α-quartz O2Si in P3_221, defect pair of Mg incorporated on the Si sublattice and S incorporated on the O sublattice (Mg_Si–S_O), charge +1, spin 1/2, about C1 symmetry, nucleus: S with 1 O at 1.59 Å and 1 Si at 2.32 Å, part of the defect and with the most spin; DD-PBE0 on HSE06 geometries (remark: this charge is never the stable one; the isotropic part lacks core polarization); ³³S hfcc a_iso 68.6 MHz; dipolar part T of the ³³S hyperfine tensor (A∥ = A_iso + 2T) 81.2 MHz
Ba/Ta co-doped orthorhombic Pbcn Hf0.5Zr0.5O2 with 6.25% Ba and 12.5% Ta on the cation sites, stress-free, one quasi-random Hf13Zr13Ta4Ba2O64 cell; r2SCAN+rVV10 (remark: not checked against measurements); ΔE vs. Pca2_1 10.8 meV per formula unit
In_Ti defect 5.1 Å beneath the Si/Ti-terminated (210) surface of TiSi, axes b < c < a; rev-vdW-DF2; vertical position of In above the clean surface's outermost atoms -5.13 Å; deviation of the indium atom from the regular lattice position 0.12 Å; In–Si NN distance 2.60 Å; In–Ti NN distance 3.14 Å; QTAIM charge of In 0.38 e; largest shift in a host atom's position 0.17 Å
unmodified copper (100), ordered monolayer of the thiol C6H5F9S (R-SH → RS* + ½ H2, R = 1H,1H,2H,2H-perfluorohexyl); r2SCAN+rVV10 on rev-vdW-DF2 geometries (remark: this kind of calculation missed its lab check; without the metal adatoms that real thiolates bind); optimal packing density among 2.25, 2.63 and 3.16 (lowest energy per molecule) 2.25 molecules/nm²